{"compound": "MgCd2ZnSe4", "space_group": "R3m", "method": "LDA", "remark": "doubtful: the cell isn't fully relaxed", "hole mass (harmonic mean over directions) [m_e]": 0.201}